We ran DFT-PBE on Ta5C2N3 [R-3m] and found that its density of states within about 0.2 eV of the Fermi energy is 0.387 states/eV per atom. We ran PW91 on Au2Cu2In3Sn [Pmm2] and found that its calculated bandgap energy is 0.00 eV. When trigonal ReNbS3Se [P3m1] is calculated with DFT-PBE (remark: doubtful: it includes the strain energy of another functional's geometry), the heat of formation is -0.62 eV atom⁻¹. When tetragonal YLaMgO4 [I4mm] (at a pressure of 6 GPa) is calculated with GW (G₀W₀@PBE), the calculated bandgap energy is 4.19 eV. When rhombohedral niobium disulfide (NbS2) [R3m] (at a pressure of 8 GPa) is calculated with DFT (LDA) (remark: doubtful: it includes the strain energy of another functional's geometry), the enthalpy relative to the trigonal prismatic 2H phase is -17.68 meV per atom. When rhombohedral zinc metastannate (ZnSnO3) [R32] (ε_biax = +2.4% in the (0001) plane, all other strains zero) is calculated with PET-OMAD-S (machine-learned potential), the E_strain is 15.98 meV per atom and the mean in-plane normal stress in the tension-positive convention is 8.872 GPa. We ran DFT (LDA) on trigonal BiAuO2 [P3m1] and found that its electron effective mass is 0.61 m0. We ran PET-MAD-S 1.6 (machine-learned potential) on trigonal SnSi4C3Ge2 [P3m1] and found that its volume is 15.3 Å³ per atom. We ran DFT-PBEsol on PtPd2NiSi4 [Pm] (-2% biaxial strain in the (010) plane) and found that its density of states within about 0.2 eV of the Fermi energy is 0.248 states/eV per atom, its E_strain is 6.827 meV per atom and its mean in-plane normal stress in the tension-positive convention is -3.862 GPa. We ran DFT (LDA) on tetragonal NiIrMn6N2 [P4/mmm] (at a pressure of 5 GPa) and found that its density of states within about 0.2 eV of the Fermi energy is 1.126 states/eV per atom. When monoclinic Ge4Sb2BrI [Cm] is calculated with RPBE (remark: doubtful: it includes the strain energy of another functional's geometry), the heat of formation is 0.09 eV atom⁻¹. We ran DFT-PBEsol on hexagonal Na6CSe [P-6m2] and found that its volume is 22.5 Å³ per atom. When cubic CdHgMn2 [Fm-3m] (+1.2% axial strain in the [111] direction) is calculated with DFT (LDA), the net spin moment is 0.00 μ_B/atom. We ran rev-vdW-DF2 on Zr2S3Te [Pmn21] (-2% biaxial strain in the (010) plane) (remark: doubtful) and found that its density of states within about 0.4 eV of the Fermi energy is 0.397 states/eV per atom. We ran vdW-DF-C09 on In4As3Sb [Amm2] and found that its volume is 30.3 Å³ per atom. We ran DFT-PBEsol on rhombohedral TaLi7O6 [R3] (ε_biax = +1.5% in the (0001) plane, all other strains zero) (remark: doubtful: the differences between the cells may be largely numerical noise or rounding) and found that its hole effective mass (harmonic mean over directions) is 1.166 m0.